Computed values

When O vacancy in low-density a-InGaZnO₄ (density 5.53 g/cm³) (168-atom sample no. 1) is calculated with HSE06 + transition-state theory with r²SCAN prefactors (remark: a learned potential made the glass; not checked against measurements), the Arrhenius Ea of defect diffusivity D, charge +2, 100–400 °C is 1.43 eV and the log10 of the frequency factor D0 for diffusion in cm²/s, charge +2, 100–400 °C is -1.7.